First-principles data

HSE06@PBE predicts that the (11-20) surface of Na2Li2TeSe (space group R3m) (4.7 Å film) has an IP of 4.90 eV.

PBE+D3(BJ) predicts that a (101̄0) slab of ZnMg₂O₃ (space group P3̄m1, #164) (thickness t = 5.2 Å) has an IP of 5.52 eV.

RPBE predicts that a sheet of GaTe has an IP of 5.12 eV.

PBEsol gives the (110) surface of Sn2S3Se (space group Imm2) (5.2 Å film) an IP of 5.71 eV.